Calculated properties

bare α-quartz SiO2(0001), closed by siloxane bridges, etch step (*O)2SiF2 + HF(g) → (*O)SiF3 + *OH (HF breaking the Si-O back bond; once the site has reacted with 2 HF), 1.44 nm² cell by RPBE//r2SCAN+rVV10 (remark: not checked against measurements) -> reactant adsorption energy (negative if bound) -0.01 eV, ΔE (separated reactants → product) -0.07 eV, reaction energy E_rxn of product formation at the best site located, referenced to infinitely separated reactants -0.40 eV